crystal & symmetry & system & theory & V/N [A^3/atom] \\
\hline
Co$_{4}$VSi$_{5}$ & P3m1 & - & GGA-PBEsol & 13 \\
ordered Mg$_{0.5}$Cd$_{0.5}$Pt$_{2}$Ga & Cmmm & - & MACE-MPA-0 (machine-learned potential) & 16 \\
AgBC4N4 & P-43m & -1.6% biaxial strain in the (001) plane & PET-OMat-S (machine-learned potential) & 19 \\
CdTa$_{2}$ & I4/mmm & - & GGA-PBEsol & 18 \\
PbSr$_{3}$O$_{4}$ & Pm-3m & - & MACE-MPA-0 (machine-learned potential) & 18 \\
ordered Mg$_{0.5}$Cd$_{0.5}$S$_{0.75}$Se$_{0.25}$ & Pmm2 & - & GGA-PBEsol & 24 \\
HgPbSn$_{4}$Se$_{6}$ & C2/m & - & GGA-PBEsol & 26 \\
ScCs$_{2}$I$_{5}$ & P4/mmm & +0.75% uniaxial deformation along [001] & LAK & 51 \\
Pd$_{5}$Mn & Amm2 & -1.5% uniaxial deformation along [100] & GGA-PBEsol & 14 \\
In$_{4}$YLa$_{3}$ & P4/mmm & - & r²SCAN & 30 \\
Cu$_{3}$Cd$_{4}$ & I4/mmm & - & r²SCAN & 17 \\
ZrSnSi6C4Ge4 & Amm2 & - & PET-OMAD-S (machine-learned potential) & 16 \\
Co$_{3}$FeTi$_{12}$ & C2/m & biaxial ε$_{∥}$ = -1%, (001) plane & GGA-PBEsol & 14 \\
ordered Zn$_{0.5}$Cd$_{0.5}$O$_{2}$ & P2$_{1}$/c & - & SevenNet-l3i5 (machine-learned potential) & 12 \\
ordered Mg$_{0.2}$Cd$_{0.8}$S$_{0.8}$Te$_{0.2}$ & I-4m2 & - & GGA-PBEsol & 26 \\
Be$_{3}$Hg$_{2}$SSe$_{4}$ & R3m & - & HSE & 21 \\